DFT results

Compound, Space group, Case, Functional, Remark, Result
monoclinic BaAl₄O₇, No. 15, -, PBEsol, -, volume 13.8 Å³ per atom
cubic Cr₇Sn, No. 200, -, LDA, -, lowest optical phonon at the zone centre (negative if imaginary) 136.4 cm⁻¹
rhombohedral CO₁₄, No. 166, -, HSE06+D3, -, onset of strong absorption (10 per μm) 6.761 eV; reflectance at 589 nm 4.257 %; refractive index at 589 nm 1.520; extinction coefficient at 589 nm 0.000; refractive index at 193 nm 1.776; extinction coefficient at 193 nm 0.001
La2NiPtO6, C2/m, spins up-up-down, PBEsol, -, net magnetic moment 0.07 μB per atom
rhombohedral Sr₃FeRuO₈, No. 160, -, LDA, doubtful: it includes the strain energy of another functional's geometry, formation energy -2.29 eV per atom
orthorhombic Li₅Ir₆Al, No. 71, -, PBEsol, -, density of states within about 0.4 eV of the Fermi level 0.855 states/eV per atom
monoclinic Ni₈As₂P, No. 12, (001)-plane biaxial strain: -1.6%, r²SCAN, -, volume 11.2 Å³ per atom
rhombohedral NaYbO₂, No. 166, -, MACE-MPA-0 (machine-learned potential), -, volume 14.5 Å³ per atom
KRuO3, P21/c, +0.5% biaxial strain in the (001) plane, HSE06, -, lattice constant a 7.302 Å; lattice constant b 5.475 Å; lattice constant c 11.58 Å; density 3.074 g/cm³; mean distance to the nearest neighbour 1.956 Å; shortest distance from O to its first shell of neighbours 1.713 Å
trigonal mercury sulfide, No. 152, -, PET-OMAD-S (machine-learned potential), doubtful: it includes the strain energy of another functional's geometry, energy relative to the P3221 structure 112.1 meV/atom
trigonal InTe₂, No. 164, -, rVV10, -, density 6.411 g/cm³; mean distance to the nearest neighbour 3.060 Å; lattice constant a 4.440 Å; lattice constant c 5.614 Å; shortest distance from In to another atom 3.060 Å
hexagonal BaPdO₃, No. 186, -, r²SCAN, doubtful, hole mass (harmonic mean over directions) 3.203 m_e
rhombohedral CAl₄Cl₆O, No. 160, -, SevenNet-l3i5+D3(BJ) (machine-learned potential), -, volume 26.4 Å³ per atom
tetragonal MnAlPb, No. 129, -, PBEsol, -, elastic constant C13 43.62 GPa; elastic constant C33 139.6 GPa; elastic constant C44 51.69 GPa; largest spin moment on one atom 2.370 μB; orbital moment of the most magnetic element 0.056 μB; Poisson's ratio (Hill average) 0.247
C4H10F4SiS2, P21/c, -, rVV10, -, calculated band gap 4.98 eV
triclinic C₄₆H₄₄N₆S₂, No. 2, -, SCC-DFTB+LJ (tight binding), doubtful, hole mass (harmonic mean over directions) 3.267 m_e
cubic MnRhCoSi, No. 216, "under biaxial strain of -3% in the (001) plane, other dimensions fixed", r²SCAN, -, density of states within about 0.2 eV of the Fermi level 0.220 states/eV per atom; mean Fermi velocity 7.053 10⁵ m/s; spin polarisation near the Fermi level 99.28 %; largest spin moment on one atom 3.451 μB; orbital moment of the most magnetic element 0.016 μB; energy relative to the unstrained cell 36.65 meV/atom
orthorhombic TiNbAl₆, No. 67, under 6 GPa pressure, PBEsol, -, reflectance at 589 nm 51.02 %; refractive index at 589 nm 4.400; extinction coefficient at 589 nm 2.602; refractive index at 193 nm 1.135; extinction coefficient at 193 nm 3.248
TaCu4Al5, P4/mmm, -, PET-OMat-S (machine-learned potential), doubtful: it relaxed to a cell whose proportions differ from the given one's by over 8%, elastic constant C44 56.48 GPa; Poisson's ratio (Hill average) 0.360; longitudinal speed of sound in a polycrystal 5.075 km/s; transverse speed of sound in a polycrystal 2.370 km/s; elastic Debye temperature 329.8 K
hexagonal Mg₄ScAlO₇, No. 194, -, rigid-ion Morse (force field), -, bulk modulus 153 GPa
tetragonal NbMo₇, No. 123, under 20 GPa pressure, r²SCAN, -, volume 14.9 Å³ per atom
tetragonal U₂CoC₂, No. 139, -, HSE06, -, bulk modulus 205 GPa
rhombohedral MnRu₂Zn, No. 166, -, PBEsol, -, formation energy 0.05 eV per atom
tetragonal Ti₃Mo₄, No. 139, -, r²SCAN, -, lattice constant a 3.141 Å; lattice constant c 22.66 Å; density 7.834 g/cm³; mean distance to the nearest neighbour 2.703 Å; shortest distance from Ti to its first shell of neighbours 2.726 Å; longest distance from Ti to its first shell of neighbours 3.452 Å